First-principles data

compound	symmetry	case	theory	remark	result
Gd3 O1 Sc1	#221	P = 3 GPa	GGA-PBEsol	not the ground state	lowest optical-branch frequency at the BZ center (negative for an imaginary mode) 100.3 cm-1
K3AgBr2	I4/mmm	-	r²SCAN	-	lowest optical-branch frequency at the BZ center (negative for an imaginary mode) 26.65 cm-1
chalcopyrite CuGaSe2	-	under biaxial strain of +1% in the (100) plane	PET-OMat-S (machine-learned potential)	-	lowest optical-branch frequency at the BZ center (negative for an imaginary mode) 59.73 cm-1
Ag2 Mg1 S4 Sn1	#111	-	PET-OMat-S (machine-learned potential)	-	lowest optical-branch frequency at the BZ center (negative for an imaginary mode) 26.35 cm-1
Al1 Bi1 Se3	#160	-	PET-OMAD-S+D3(BJ) (machine-learned potential)	-	lowest optical-branch frequency at the BZ center (negative for an imaginary mode) 54.75 cm-1
Al1 In1 Ra1 Te4	#23	ε_[100] = +1.2%, uniaxial	HSE	-	lowest optical-branch frequency at the BZ center (negative for an imaginary mode) 25.44 cm-1
Cu1 S1 Te1 Y1	#166	-	r2SCAN+D3(BJ)	-	lowest optical-branch frequency at the BZ center (negative for an imaginary mode) 12.93 cm-1; mean high-frequency relative permittivity 9.287; directionally averaged long-wavelength refractive index 3.047
Co1 Mn7	#225	-	GGA-PBEsol	-	lowest optical-branch frequency at the BZ center (negative for an imaginary mode) 139.9 cm-1
Na2PbCl6	P-3m1	-	GGA-PBEsol	-	lowest optical-branch frequency at the BZ center (negative for an imaginary mode) -69.54 cm-1; mean high-frequency relative permittivity 2.804; directionally averaged long-wavelength refractive index 1.675
Y2S3	Fddd	-	HSE	-	lowest optical-branch frequency at the BZ center (negative for an imaginary mode) 52.64 cm-1
Nb1 Ti1 Zn2	#123	+2% uniaxial deformation along [100], cell otherwise fixed	PET-MAD-S 1.6 (machine-learned potential)	-	lowest optical-branch frequency at the BZ center (negative for an imaginary mode) 152.3 cm-1
Mg1 Pd2 Pt2	#71	fixed Pt2Pd2Zn cell	GGA-PBEsol	-	lowest optical-branch frequency at the BZ center (negative for an imaginary mode) 70.54 cm-1
RbKAuBi	Ama2	-	r²SCAN	-	lowest optical-branch frequency at the BZ center (negative for an imaginary mode) 28.42 cm-1
BaCaAg2As2	P-3m1	-	r²SCAN	-	lowest optical-branch frequency at the BZ center (negative for an imaginary mode) 42.46 cm-1
Ru3As7P5	P1	+2% uniaxial strain along [010]	GGA-PBEsol	-	lowest optical-branch frequency at the BZ center (negative for an imaginary mode) 116.0 cm-1
hcp Ru	-	ε_[11-20] = +3%, uniaxial	GGA-PBEsol	-	lowest optical-branch frequency at the BZ center (negative for an imaginary mode) 195.7 cm-1
Ga1 Hf1 In2	#119	-	GGA-PBEsol	-	lowest optical-branch frequency at the BZ center (negative for an imaginary mode) 57.70 cm-1
B1 Bi1 S4 Sr1	#12	under biaxial strain of -1.2% in the (100) plane	GGA-PBEsol	-	lowest optical-branch frequency at the BZ center (negative for an imaginary mode) 14.06 cm-1; mean high-frequency relative permittivity 8.017; directionally averaged long-wavelength refractive index 2.831
I4 In2 Sr1	#12	-	GGA-PBEsol	-	lowest optical-branch frequency at the BZ center (negative for an imaginary mode) 26.94 cm-1; mean high-frequency relative permittivity 5.433; directionally averaged long-wavelength refractive index 2.331
Nb1 Pt2	#227	fixed NbCo2 cell	MACE-MPA-0 (machine-learned potential)	-	lowest optical-branch frequency at the BZ center (negative for an imaginary mode) -128.9 cm-1
B1 Pt2	#58	-	HISS	-	lowest optical-branch frequency at the BZ center (negative for an imaginary mode) 75.76 cm-1
Be2 Mg1 S2 Se1	#9	ε_[001] = -2.4%, uniaxial	SG4	-	lowest optical-branch frequency at the BZ center (negative for an imaginary mode) 82.26 cm-1
ZrSi2-type HfGe2	-	ε_[001] = -1%, uniaxial	MACE-MPA-0 (machine-learned potential)	-	lowest optical-branch frequency at the BZ center (negative for an imaginary mode) 74.46 cm-1
Ir1 Li1 S2	#166	-	r2SCAN+D3(BJ)	-	lowest optical-branch frequency at the BZ center (negative for an imaginary mode) 120.5 cm-1; mean high-frequency relative permittivity 9.754; directionally averaged long-wavelength refractive index 3.123
Ga1 Ir2 Ti1	#139	-	GGA-PBEsol	-	lowest optical-branch frequency at the BZ center (negative for an imaginary mode) 117.8 cm-1; phonon-induced electrical resistivity parallel to the basal plane at 300 K 49.02 μΩ-cm; c-axis ρe-ph at 300 K 5.708 μΩ-cm; λ 0.280; conduction-electron mean free path at 300 K 12.76 nm
Cd1 Cu2 S2 Si1 Te2	#5	ε_[001] = +1%, uniaxial	GGA-PBEsol	-	lowest optical-branch frequency at the BZ center (negative for an imaginary mode) 49.49 cm-1
C1 Mg1 N2	#194	P = 4.5 GPa	GGA-PBEsol	-	lowest optical-branch frequency at the BZ center (negative for an imaginary mode) -34.05 cm-1
C1 V2	#164	+5.4% [0001]/[1-100] shear strain	r²SCAN	-	lowest optical-branch frequency at the BZ center (negative for an imaginary mode) 202.4 cm-1
ordered Y3Al0.5Ga0.5Se2	#12	ε_biax = +1.5% in the (001) plane, all other strains zero	r²SCAN	-	lowest optical-branch frequency at the BZ center (negative for an imaginary mode) 84.28 cm-1
MgIn2GeN4	I-42m	-0.5% biaxial strain in the (100) plane	HSE	-	lowest optical-branch frequency at the BZ center (negative for an imaginary mode) 146.3 cm-1
As1 Ga1 In1 N1	#156	-	GGA-PBEsol	-	lowest optical-branch frequency at the BZ center (negative for an imaginary mode) 23.47 cm-1
Ge1 Ni7	#225	under biaxial strain of +2.4% in the (001) plane	GGA-PBEsol	-	lowest optical-branch frequency at the BZ center (negative for an imaginary mode) 94.79 cm-1